DFT results

r²SCAN predicts that Ti$_5$Mo$_4$In (space group P4/mmm) has an In 5p orbital occupancy per atom of 2.5 and a mean energy of the filled indium 5p states measured from the Fermi level of -2.74 eV. r²SCAN gives KHf$_2$(PO$_4$)$_3$ (space group R$\bar{3}$c) an O 2p orbital occupancy per atom of 5.0 and an occupied O 2p band centre relative to the VBM of -2.74 eV. r²SCAN gives BaBi2Ta2O9 (space group I4/mmm) a Ba 5p orbital occupancy per atom of 5.9, an occupied Ba 5p band centre relative to the VBM of -10.03 eV, a Bi 6s orbital occupancy per atom of 1.8, an occupied Bi 6s band centre relative to the VBM of -8.85 eV, a Bi 6p orbital occupancy per atom of 1.3 and an occupied Bi 6p band centre relative to the VBM of -3.74 eV. r²SCAN+U+rVV10 predicts that Na$_2$PbVCl$_6$ (space group R3) has a Pb 6s orbital occupancy per atom of 2.0, an occupied Pb 6s band centre relative to the VBM of -7.41 eV, a Pb 6p orbital occupancy per atom of 1.2, a V 3d orbital occupancy per atom of 3.6, an occupied V 3d band centre relative to the VBM of -0.87 eV and a Cl 3p orbital occupancy per atom of 5.6. r²SCAN+rVV10 gives Ba$_2$Pd$_5$Sb$_4$ (space group Fmmm) a Sb 5p orbital occupancy per atom of 3.7 and a mean energy of the filled antimony 5p states measured from the Fermi level of -3.37 eV. r²SCAN+U+rVV10 predicts that K$_3$NaCr$_2$Br$_9$ (space group P$\bar{3}$m1) has a K 3p orbital occupancy per atom of 6.0, an occupied K 3p band centre relative to the VBM of -13.72 eV, a Cr 3d orbital occupancy per atom of 4.6, an occupied Cr 3d band centre relative to the VBM of -2.88 eV, a Br 4p orbital occupancy per atom of 5.6 and an occupied Br 4p band centre relative to the VBM of -2.82 eV. r²SCAN gives ScZr$_{14}$Ta (space group Amm2) a Sc 3d orbital occupancy per atom of 1.7, a mean energy of the filled scandium 3d states measured from the Fermi level of -1.20 eV, a Zr 4d orbital occupancy per atom of 3.1, a mean energy of the filled zirconium 4d states measured from the Fermi level of -1.40 eV, a Ta 5d orbital occupancy per atom of 4.1 and a mean energy of the filled tantalum 5d states measured from the Fermi level of -1.53 eV. r²SCAN+rVV10 predicts that C$_{15}$H$_{16}$O$_3$S (space group Pc) has a C 2p orbital occupancy per atom of 2.8, an occupied C 2p band centre relative to the VBM of -5.22 eV, a H 1s orbital occupancy per atom of 0.7, an occupied H 1s band centre relative to the VBM of -5.93 eV, an O 2p orbital occupancy per atom of 4.4 and an occupied O 2p band centre relative to the VBM of -4.25 eV. r²SCAN+U gives Cs2U3(HPO3)4(PO4)2 (space group C2/m) a H 1s orbital occupancy per atom of 1.1, an occupied H 1s band centre relative to the VBM of -5.60 eV, a P 3p orbital occupancy per atom of 1.3, an occupied P 3p band centre relative to the VBM of -6.75 eV, an O 2p orbital occupancy per atom of 4.9 and an occupied O 2p band centre relative to the VBM of -4.16 eV. r²SCAN predicts that Pd$_8$Cu$_2$Ga (space group C2/m) has a Pd 4d orbital occupancy per atom of 9.3, a mean energy of the filled palladium 4d states measured from the Fermi level of -2.61 eV, a Cu 3d orbital occupancy per atom of 9.8, a mean energy of the filled copper 3d states measured from the Fermi level of -2.03 eV, a Ga 4s orbital occupancy per atom of 1.2 and a mean energy of the filled gallium 4s states measured from the Fermi level of -6.98 eV. r²SCAN predicts that Sr$_4$Ce$_3$PaN$_8$ (space group R$\bar{3}$m) has a Pa 5f orbital occupancy per atom of 1.4, a mean energy of the filled protactinium 5f states measured from the Fermi level of -2.39 eV, a N 2p orbital occupancy per atom of 4.2 and a mean energy of the filled nitrogen 2p states measured from the Fermi level of -2.66 eV. r²SCAN predicts that L21 HoAg2In has an In 5p orbital occupancy per atom of 2.7 and a mean energy of the filled indium 5p states measured from the Fermi level of -2.53 eV.